binary-encounter-Bethe (BEB) theory on Hartree-Fock orbitals with an ωB97M-V threshold predicts that gaseous MoCl5(NHMe2) (name: pentachloro(dimethylamine)molybdenum) (remark: not checked against measurements; its ionization threshold is unsure) has a total electron impact ionisation cross-section at 10 eV of 0.0754 Å² and a total electron impact ionisation cross-section at 12 eV of 0.277 Å².
RPBE//r²SCAN+rVV10 gives the ligand transfer F* + SnCl4 → Cl* + SnFCl3, which hands Cl to a top Ga atom (originally bonded to 3 F and 2 O) on fluorinated β-Ga2O3(010) with 11.6 F/nm² (1.37 nm² cell) (remark: not checked against measurements; the surface is metastable, as it has a lower form) an energy of the most strongly bound state found relative to the separated reactants of -0.09 eV and a reaction energy from the most stable bound state found to the separated products of 0.17 eV.